When PbHfO2S (P4/mmm) is calculated with rev-vdW-DF2 (remark: doubtful), the hole mass (harmonic mean over directions) is 1.751 m_e.
When TaNbO5 (P2/m) is calculated with DFT (PBEsol), the hole mass (harmonic mean over directions) is 1.739 m_e.
We ran LDA+SOC on half-Heusler TaFeSb (F-43m, #216) (+3% uniaxial strain along [110], other dimensions held) (remark: doubtful) and found that its hole mass (harmonic mean over directions) is 1.002 m_e.
When Na5AlSe2S2 (P21) is calculated with DFT (PBEsol), the hole mass (harmonic mean over directions) is 1.661 m_e.
When Pb2TiHfO6 (Amm2, #38) is calculated with revPBE, the hole mass (harmonic mean over directions) is 0.565 m_e.
We ran DFT (PBEsol) on Zn2SiMoO7 (Cm, #8) and found that its hole mass (harmonic mean over directions) is 1.998 m_e.
We ran DFT (LDA) on Ge4SSe3 (Pm, #6) (remark: doubtful) and found that its hole mass (harmonic mean over directions) is 0.354 m_e.
We ran GFN1-xTB (tight binding) on TiO2 (P6222) (+2% biaxial strain in the (10-10) plane) and found that its hole mass (harmonic mean over directions) is 2.793 m_e, its energy relative to the unstrained cell is 3.469 meV/atom and its mean in-plane stress, positive in tension is 1.633 GPa. Experimentally, unstrained TiO2 (anatase, I41/amd) has a hole mass of 0.8 m_e.
When Cd3Mg4O7 (Imm2) (+0.5% uniaxial strain along [010]) is calculated with mBJ, the hole mass (harmonic mean over directions) is 1.799 m_e.
When Cs2PbSnI6 (P4/m, #83) is calculated with mBJ, the hole mass (harmonic mean over directions) is 0.159 m_e.
When Ba2ScTaO6 (Amm2, #38) (+1% uniaxial strain along [010]) is calculated with DFT (PBE) (remark: doubtful), the hole mass (harmonic mean over directions) is 1.633 m_e.
We ran GLLB-SC on BaAg2ZrTe4 (Cmm2, #35) (at 4 GPa) and found that its hole mass (harmonic mean over directions) is 0.480 m_e.
When Cd4HgS5 (P3m1, #156) (-1.6% uniaxial strain along [0001]) is calculated with DFT (PBEsol), the hole mass (harmonic mean over directions) is 0.258 m_e, the energy relative to the unstrained cell is 1.408 meV/atom and the uniaxial stress, positive in tension is -1.008 GPa.
When indium phosphide (+2% biaxial strain in the (001) plane) is calculated with DFT (PBE) (remark: doubtful: the gap is so narrow that the bands may be inverted), the hole mass (harmonic mean over directions) is 0.056 m_e. Experimentally, unstrained InP (zincblende, F-43m) has a hole mass of 0.6 m_e.
When Y6ScGaN8 (P2/m, #10) (+1.2% biaxial strain in the (001) plane) is calculated with DFT (PBEsol) (remark: doubtful: the gap is so narrow that the bands may be inverted), the hole mass (harmonic mean over directions) is 0.371 m_e.
When Al2ScIn3N6 (C2, #5) is calculated with DFT (LDA), the hole mass (harmonic mean over directions) is 0.589 m_e.